DFT results

## XeF2 on unpassivated, bare Ta(110), coverage 0.81 per nm², reacted: split into Xe (unbound) and 2 × F (on Ta), 2 Xe-F bonds opened
vdW-DF2 results
shortest F-Ta bond length between adsorbate and surface: 2.25 Å